First-principles data

r2SCAN meta-GGA run on reduced-density amorphous InGaZnO₄ (ρ = 5.53 g cm⁻³), In atom (bonded to 5 O; to 6 O without the defect; 2.55 Å from the defect) at interstitial H (charge +1; as a hydroxyl; nearest metals Zn at 2.3 Å, Zn at 2.4 Å, In at 2.5 Å, Ga at 2.7 Å and Ga at 3.4 Å) (remark: not checked against measurements; a learned potential made the glass; without the cell's charged background, about 0.2 eV higher per unit of positive charge; with the core hole its sign may differ) finished: initial-state contribution to the In 1s binding energy shift from the average over In atoms in the defect-free film = 0.05 eV, initial-state In 1s core-level binding energy shift relative to the same atom in the defect-free structure = 0.18 eV